According to DFT-r2SCAN, the (112) surface of Pd5TlP (P4/mmm) has a work function of 4.68 eV.
At the HSE06, with r2SCAN's spin-orbit correction level, Ca₃CdTe₄ (No. 215) shows a calculated band gap in the photodiode of 2.56 eV.
At the r2SCAN, Reuss's bound at 300 K level, Hf₈C₅ (No. 166) shows a Reuss bulk modulus at 300 K by r2SCAN of 172.7 GPa.
According to Meep, on r2SCAN, PrGaSi (Cmcm) has a contrast of the mask's dense lines of 93.1 % and a mask's difference in best focus between two pitches of 11.9 nm.
At the DFT-PBEsol level, fct CoPt shows a mean linear thermal expansion at 300 K in the full quasi-harmonic approximation by PBEsol of 10.7 10⁻⁶/K and a share of the positive part of the expansion at 300 K that modes with a negative Grüneisen parameter cancel, by PBEsol of 0.00 %. Experimentally, CoPt (phase not stated) has a linear thermal expansion coefficient of 9.3 10⁻⁶/K (273 to 373 K).
According to DFT-r2SCAN, TiVGeC (No. 186) has a ratio of the second-greatest to the greatest of the three principal plasma energies of 1, a share of sunlight that a flat surface absorbs of 46 %, a transmittance of daylight through a film 10 nm thick of 24 %, a plasmonic quality −ε1/ε2 at 633 nm of 0.00, a reflectance at 633 nm of 48 % and a contrast of the reflectance between polarisations at 633 nm of 3 points.
According to DFT-r2SCAN, the (110) surface of Ta₂Au (No. 136) has a surface energy of 2.35 J/m2.
At the r2SCAN+rVV10 level, HoBr2F (P63/mmc) shows a shear modulus of 17 GPa and a Young's modulus of 44 GPa.
At the DFT-r2SCAN level, the (310) surface of Nb₄Fe₄Si₇ (No. 139) shows a surface energy of 2.41 J/m2.
According to r2SCAN+rVV10, the (02-21) surface of Zr6CN3 (R3) has a surface energy of 2.52 J/m2.
According to r2SCAN+rVV10, Pd5Cd3 (I4/mmm) has a density of 11.19 g/cm³, an energy above competing phases of -1 meV/atom, a cohesive energy of 3.68 eV/atom and a states at Fermi level of 0.18 per eV per atom.
At the DFT-HSE06 level, Rb₂PdTe₂ (No. 71) shows a calculated least direct gap of 2.02 eV.